Simulation summary

According to r2SCAN+rVV10, the band of the antisymmetric Si-O stretch of O bonded to Ru and two Si (one mode per cell) at the reacting site after the step O-Ru(C5H5)* + H2O → O-Ru(OH)* + CpH (earlier: RuCp2 binds at O-H and loses Cp as CpH) on α-cristobalite SiO2(101) with 4.9 single silanols per nm² (1.6 nm² cell) (remark: the product may have lower forms) has a mean length of the stretching bonds of 1.654 Å, a Cartesian force constant between the bond's two atoms (along the bond) of 20.3 eV/Å² and a share of the named motion in the band of 66 %.